orthorhombic (Pca2_1) Hf0.5Zr0.5O2(001) ferroelectric capacitor with Cu(111) electrodes at zero bias, 8 cation planes thick, ordered alloy, fcc Cu strained to fit the film, abrupt single-domain model, polarization counted from cubic fluorite, polarized from bottom to top, with one O moved from the film's outermost layer into the electrode at the bottom interface, one per 79 Å², neutral cell, planes counted from the interface that the polarization points away from / r²SCAN+rVV10 (remark: not checked against measurements; the moved atom left the layer that it was put in) / plane-resolved DOS at E = E_F in cation plane no. 7 0.0052 per eV per cation / plane-resolved DOS at E = E_F in cation plane no. 8 0.096 per eV per cation
monoclinic ZrO2, Si–vacancy complex (Si_Zr–V_O), charge +1, spin 1/2, on the O site with 3 Zr at a mean 2.09 Å, about C1 symmetry, nucleus: Zr with 6 O at 2.04 to 2.35 Å, 3.82 Å from the atom with the most spin / DD-PBE0 on HSE06 geometries (remark: not checked against measurements; this charge is never the stable one) / e²qQ/h (⁹¹Zr) -59.6 MHz
gas-phase ligand exchange via proton transfer HfCl4 + CH3CH(CH3)OH → Hf(CH3CH(CH3)O)Cl3 + HCl / ωB97X-D3(BJ) / internuclear separation of the reacting Hf–Cl bond in the first reactant 2.31 Å / Hf–Cl Mayer bond order in the first reactant (reacting bond) 1.17 / Hirshfeld atomic charge on hafnium in reactant 1 0.66 e / R_H–O (reacting bond in reactant 2) 0.96 Å / Mayer bond index for the H-O bond that reacts in the second reactant 0.98
a shorted capacitor of polar (Pca21) HfO2 (001) between C-ended TiC(111) electrodes, 8 cation planes thick, rock-salt TiC strained to fit the film, single domain, polarization counted from cubic fluorite / PBEsol on r²SCAN+rVV10 geometries (remark: the same calculation in r2SCAN+rVV10 missed its lab check; an electrode reconstructed; an interface reacted; includes any change in the interface's bonding) / Φ_n(P away from electrode) − Φ_n(P toward electrode) -1.13 eV
AlAs (F-43m, no. 216), tensile axis ∥ [221], all other σ_ij = 0 / DFT-r2SCAN / σ_true (tension, ε = 15%) 13.9 GPa / σ_true (tension, ε = 17.5%) 14.8 GPa / σ_true (tension, ε = 20%) 15.2 GPa / σ_true (tension, ε = 22.5%) 14.7 GPa
hydroxylated α-quartz SiO2(10-10) with 7.6 vicinal silanols nm⁻², etch step (*O)2SiF2 + HF(g) + HF(g) → (*O)SiF3 + *OH + HF(g) (HF breaking the Si-O back bond, with a second HF as the proton's relay; once the site has reacted with 1 HF), 1.31 nm² surface cell / r²SCAN+rVV10 (remark: not checked against measurements) / ΔE_ads of the co-adsorbed reactant pair (negative if favorable) -1.30 eV / net energy change from isolated reactants to isolated products -0.03 eV / ΔE_rxn (separated reactants → separated products, best site found) -0.63 eV / energy of the adsorbed products relative to the separated reactants -0.39 eV
clean monoclinic HfO2(001), ordered monolayer of the phosphonic acid C7H9O3P (R-PO(OH)2 → RPO3H* + H*, R = benzyl, H* on a surface anion), packing density 2.53 molecules/nm², 2 per supercell / rev-vdW-DF2 (remark: this kind of calculation missed its lab check; such tilts were far too large; protons moved, so the layer isn't quite the equation's product; includes a rearrangement of the surface) / mean chain tilt from the substrate normal 67.5 deg
beta-Si3N4, Ge–vacancy complex (Ge_Si–V_N), charge-state-specific ground-state geometry / DD-r²SCAN (remark: the supercell may bias an open shell's anisotropy; not checked against measurements) / slope of the defect formation energy versus biaxial strain in the (001) plane (tensile positive) for charge state 0 -28 meV/% / strain derivative of the defect formation energy for uniaxial stress along [100] (tensile strain positive), charge state 0, minimum over defect orientations -125 meV/% / dE_f/dε for uniaxial stress ∥ [100] (ε > 0 in tension, q = 0, max. over orientations) 65 meV/%